First-principles data

Calculations on Cu substituting for Pd (site 2 of 5) in MnPd11 (space group Immm) (1 in 33) with PBEsol (remark: not the ground state) yield a density of states within about 0.4 eV of the Fermi level of 1.389 states/eV per atom, a spin polarisation near the Fermi level of 9.12 %, a net spin moment of the cell of 14.87 μB and a largest spin moment on one atom of 3.891 μB.
Calculations on Nb2Mn3Ge (space group P63/mmc) with PBEsol+SOC yield a density of states within about 0.4 eV of the Fermi level of 1.081 states/eV per atom, a largest spin moment on one atom of 1.215 μB and a largest orbital moment on one atom, in size of 0.001 μB.
With PBEsol, we obtain for an As-for-N substitution (site 2 of 2) in MgSc<sub>3</sub>N (space group P1) (1 in 6) a density of states within about 0.4 eV of the Fermi level of 0.980 states/eV per atom.
Calculations on a neutral missing Al atom (next to 8 Al and 4 Cu) in CuAl<sub>7</sub> (space group P1) (32-atom cell) with HSE06 yield a density of states within about 0.4 eV of the Fermi level of 0.298 states/eV per atom.
With r2SCAN+SOC, we obtain for ZrNi4P2 (space group P42/mnm) (remark: doubtful: the average over energy may be far from the value at the Fermi level itself, and can even change the other way) a density of states within about 0.4 eV of the Fermi level of 0.680 states/eV per atom.
With LDA, we obtain for Al<sub>4</sub>Zr<sub>2</sub>C<sub>5</sub> (space group R-3m) a density of states within about 0.4 eV of the Fermi level of 0.170 states/eV per atom.
Calculations on a neutral Ni vacancy in La2NiN2 (space group I4/mmm) (25-atom cell) with SG4 yield a density of states within about 0.4 eV of the Fermi level of 0.415 states/eV per atom.
With PBEsol, we obtain for a Ni-for-Cu substitution (next to 2 Cr and 10 Cu) in CrCu<sub>7</sub> (space group Fm-3m) (1 in 28) a density of states within about 0.4 eV of the Fermi level of 0.425 states/eV per atom, a spin polarisation near the Fermi level of 7.57 %, a net spin moment of the cell of 16.18 μB and a largest spin moment on one atom of 3.220 μB.
Calculations on neutral interstitial Sc in Sc<sub>6</sub>PtTe<sub>2</sub> (space group P31m) (27-atom cell) with PBEsol yield a density of states within about 0.4 eV of the Fermi level of 1.000 states/eV per atom.
With HSE12s, we obtain for a neutral Al-on-Ag antisite in Ca2AgAl7 (space group P4mm) (40-atom cell) a density of states within about 0.4 eV of the Fermi level of 0.214 states/eV per atom.
With HSE06, we obtain for Bi substituting for Ge in L12 Ni3Ge (space group Pm-3m) (1 in 8) a density of states within about 0.4 eV of the Fermi level of 0.324 states/eV per atom.
With MGGAC, we obtain for neutral Ta on the Hf site in HfTa<sub>2</sub>Nb<sub>2</sub> (space group R-3m) (35-atom cell) a density of states within about 0.4 eV of the Fermi level of 1.291 states/eV per atom.
With HSEsol, we obtain for ZrNi<sub>6</sub>Ge<sub>6</sub> (space group P-31m) a density of states within about 0.4 eV of the Fermi level of 0.428 states/eV per atom.
With HSE06, we obtain for a Mo-for-vanadium substitution (15-fold site) in V<sub>6</sub>Cr<sub>7</sub> (space group R-3m) (1 in 24) a density of states within about 0.4 eV of the Fermi level of 0.611 states/eV per atom.
Calculations on a neutral Y-on-Mn antisite in YMn2B2 (space group I4/mmm) (25-atom cell) with r2SCAN yield a density of states within about 0.4 eV of the Fermi level of 0.530 states/eV per atom, a spin polarisation near the Fermi level of -0.02 %, a net spin moment of the cell of 17.03 μB and a largest spin moment on one atom of 2.386 μB.
Calculations on Sc2Sn3Bi (space group I41/amd) with HSE06 yield a density of states within about 0.4 eV of the Fermi level of 0.386 states/eV per atom.
With PBEsol, we obtain for Sn<sub>3</sub>Si<sub>4</sub>Ge<sub>7</sub> (space group Imm2) a density of states within about 0.4 eV of the Fermi level of 0.072 states/eV per atom.
Calculations on a neutral missing Ba atom in BaCaIr<sub>2</sub>N<sub>2</sub> (space group P-4m2) (24-atom cell) with v2-sregTM (remark: doubtful) yield a density of states within about 0.4 eV of the Fermi level of 0.466 states/eV per atom.
Calculations on CoAg<sub>4</sub>Al<sub>3</sub> (space group Pmm2) with r2SCAN yield a density of states within about 0.4 eV of the Fermi level of 0.416 states/eV per atom.
Calculations on TiIrSi (space group P31m) with r2SCAN (remark: doubtful: the average over energy may be far from the value at the Fermi level itself, and can even change the other way) yield a density of states within about 0.4 eV of the Fermi level of 0.576 states/eV per atom.
With LDA+SOC, we obtain for PdAl<sub>2</sub> (space group Fm-3m) a density of states within about 0.4 eV of the Fermi level of 0.379 states/eV per atom.
With HSE06, we obtain for AgCu2Al4 (space group I4mm) a density of states within about 0.4 eV of the Fermi level of 0.290 states/eV per atom.
Calculations on a neutral missing Ge atom (4-fold site) in Sr<sub>2</sub>Au<sub>4</sub>Ge<sub>3</sub>As (space group P-4m2) (30-atom cell) with TM yield a density of states within about 0.4 eV of the Fermi level of 0.402 states/eV per atom.
Calculations on a vanadium-for-Sc substitution (3-fold site) in Sc<sub>4</sub>InN<sub>3</sub> (space group P6<sub>3</sub>/mmc) (1 in 24) with HSE06 yield a density of states within about 0.4 eV of the Fermi level of 0.221 states/eV per atom.